DFT results

Within r2SCAN-D4//ωB97X-D3(BJ), the gas-phase addition of BCl₃ to OsO₄ to form OsO₃(BCl₂O)Cl (remark: not checked against measurements) is found to have a 298 K reaction enthalpy of 18.4 kJ mol⁻¹.